La2Pd4AlSn (P-3m1) by DFT (r2SCAN) -> mean Bader atomic volume of lanthanum 21.9 Å3, mean Bader atomic volume of palladium 23.1 Å3, mean Bader atomic volume of aluminum 13.2 Å3, mean Bader atomic volume of tin 22.9 Å3
Ba2 Ca1 O6 Pd3 (Fmmm) by DFT (r2SCAN) -> mean Bader atomic volume of barium 24.2 Å3, mean Bader atomic volume of calcium 11.2 Å3, mean Bader atomic volume of palladium 16.1 Å3, mean Bader atomic volume of oxygen 13.5 Å3